{"compound": "Al7As2Sb5", "space_group": "No. 160", "method": "PET-MAD-S 1.6 (machine-learned potential)", "wavenumber of the lowest-lying optical phonon at the Brillouin zone centre (negative if imaginary) [cm-1]": 31.64}
{"compound": "Ba3ZrSn2O9", "space_group": "No. 164", "method": "PBEsol", "calculated band gap Eg [eV]": 2.8}
{"compound": "ordered In0.5Ga0.5", "space_group": "No. 221", "method": "SCAN", "average DOS within approximately ±0.2 eV of the Fermi level [states/eV per atom]": 0.412, "⟨vF⟩ [10⁵ m/s]": 15.02}
{"compound": "Al4P3As", "space_group": "Amm2", "method": "GFN1-xTB (tight binding)", "remark": "without LO-TO splitting", "top zone-centre optical mode [cm-1]": 384}
{"compound": "Chevrel-phase Mo6SnS8", "method": "PBE", "remark": "doubtful", "average DOS within approximately ±0.4 eV of the Fermi level [states/eV per atom]": 0.470}
{"compound": "W5Mo2", "space_group": "No. 12", "system": "-0.8% (010) biaxial strain", "method": "PBE", "d_max from Mo to its first coordination shell [Å]": 2.758, "lattice strain Δd/d0 of the (010) planes [%]": 0.760}
{"compound": "InAl2BN4", "space_group": "No. 156", "method": "LDA", "electron effective mass [m_0]": 0.32}
{"compound": "AsF5", "space_group": "No. 87", "system": "+1.6% (001) biaxial strain, out-of-plane dimension fixed", "method": "PBE0@PBE", "calculated band gap Eg [eV]": 6.9}
{"compound": "ordered Hf0.5Zr0.25Ti0.25Se2", "space_group": "No. 82", "method": "PBE+U", "calculated band gap Eg [eV]": 0.6}
{"compound": "trirutile MgTa2O6", "method": "PBE", "remark": "doubtful: the k-points may have missed a band edge, or a crossing of bands", "electron effective mass [m_0]": 1.33}
{"compound": "MgZnO2", "space_group": "R3m", "system": "-2.4% biaxial strain in the (0001) plane", "method": "PET-OMAD-S (machine-learned potential)", "energy relative to the unstrained structure [meV atom⁻¹]": 10.74, "average in-plane normal stress (+ tensile, − compressive) [GPa]": -6.116}
{"compound": "ZrGeSi2O8", "space_group": "No. 5", "method": "rigid-ion Morse (force field)", "volume [Å³ per atom]": 16}
{"compound": "CuAlCr4S8", "space_group": "No. 216", "system": "-0.75% (001) biaxial strain", "method": "PBE", "remark": "without LO-TO splitting", "top zone-centre optical mode [cm-1]": 408}
{"compound": "Pd3Cu3Sn2", "space_group": "No. 160", "method": "r2SCAN+rVV10", "calculated band gap Eg [eV]": 0.0}
{"compound": "In3AlP4", "space_group": "Cm", "system": "-2.4% uniaxial strain along [001], other dimensions held", "method": "CHGNet 0.3.0 (machine-learned potential)", "energy relative to the unstrained structure [meV atom⁻¹]": 2.989, "σ_uniaxial (tensile > 0) [GPa]": -1.643}
{"compound": "LaYV2O6", "space_group": "P-3m1", "method": "PBEsol", "calculated band gap Eg [eV]": 0.0}